{"compound": "Co3Pt", "space_group": "I4/mmm, no. 139", "system": "neutral cobalt-site vacancy (V_Co) (site 3 of 3), 32-atom cell", "method": "HSE06", "remark": "doubtful: the cells may be in different spin or electronic states, so their differences needn't come from the stated change", "N(E) within ~0.4 eV of EF [states/eV per atom]": 0.274, "spin polarisation of the electronic states near the Fermi level [%]": -30.70, "total spin magnetic moment of the cell [Bohr magnetons]": 50.14, "largest local spin magnetic moment μ_spin [Bohr magnetons]": 2.293}
{"compound": "LaPt2Al3", "space_group": "P6/mmm", "method": "rev-vdW-DF2", "N(E) within ~0.4 eV of EF [states/eV per atom]": 0.511}